NbVPd6 (space group P4/mmm) by DFT-r2SCAN → average Nb Bader charge 1.52 e, average V Bader charge 1.20 e, average Pd Bader charge -0.45 e
Ni<sub>2</sub>TiSi (space group P6<sub>3</sub>/mmc, hexagonal) by DFT-r2SCAN → average Ni Bader charge -0.82 e, average Ti Bader charge 1.52 e, average Si Bader charge 0.12 e
Y<sub>4</sub>SnCSb (space group Cmcm, orthorhombic) by DFT-r2SCAN → average Y Bader charge 1.63 e, average Sn Bader charge -2.20 e, average C Bader charge -2.31 e, average Sb Bader charge -2.00 e
Ba<sub>3</sub>S<sub>2</sub> (space group R-3m, rhombohedral) by r²SCAN+rVV10 → average Ba Bader charge 1.11 e, average S Bader charge -1.52 e